| Compound | Space group | Functional | V/N [A^3/atom] |
|---|---|---|---|
| MgBeTe2 | Pna21 | hybrid DFT (HSE06) | 28 |
| digallium pentatelluride (Ga₂Te₅) | P2₁/c, #14 | r²SCAN+rVV10 | 33 |